First-principles data

An O atom (neighbours Ga at 1.84 Å (which has 4 O), Zn at 2.02 Å (4 O), In at 2.09 Å (6 O)) in a-InGaZnO4 (low density, 4.75 g/cc) (no defects, quench #3, broadening = 1 eV, energy calibrated to expt. ZnO peak) was studied in LAK with a full core hole on r²SCAN geometries (remark: not checked against measurements; a learned potential made the glass), where its O K-edge XAS peak cross-section (1st of 4 peaks) equals 0.75 Mb, its peak absorption cross section at the oxygen K edge (2nd peak out of 4) equals 0.89 Mb, its O K-edge absorption cross section at the 3rd of 4 peaks equals 0.56 Mb and its O K-edge absorption cross section at the 4th of 4 peaks equals 0.43 Mb.